DFT results

isolated neutral Cu–Ge atom pair, lowest-lying state found, unrestricted orbitals by scalar-relativistic r2SCAN (remark: spin-contaminated, so the true ground state's may differ) => net number of unpaired spins at a separation of 0.9 Å 1
isolated neutral Ti–Cs atom pair, lowest-lying state found, unrestricted orbitals by scalar-relativistic r2SCAN => net number of unpaired spins at a separation of 1.4 Å 5, net number of unpaired spins at a separation of 1.5 Å 5, net number of unpaired spins at a separation of 1.6 Å 3, net number of unpaired spins at a separation of 1.8 Å 3, net number of unpaired spins at a separation of 2 Å 3, net number of unpaired spins at a separation of 2.2 Å 3
isolated neutral Ga–Lu atom pair, lowest-lying state found, unrestricted orbitals by scalar-relativistic PBE0 (remark: unlike r2SCAN's) => net number of unpaired spins at a separation of 0.9 Å 4
isolated neutral Al–Tl atom pair, lowest-lying state found, unrestricted orbitals by scalar-relativistic r2SCAN (remark: spin-contaminated, so the true ground state's may differ) => net number of unpaired spins at a separation of 0.8 Å 0.00